DFT results

crystal & symmetry & case & method & distance between the Mg-O neighbours that the load stretches most (at 12.5% tensile strain) [Å] & distance between the Mg-O neighbours that the load stretches most (at 15% tensile strain) [Å] \\
\hline
MgAl₂O₄ (magnesium aluminum oxide) & Fd3̄m & spinel structure, in tension along [110], other stresses relaxed & r2SCAN & 2.049 & 2.076 \\